r2SCAN+rVV10 run on Na₂Pb₃ZrTe₆ (C2/m, no. 12) finished: volume per atom = 31.9 Å³/atom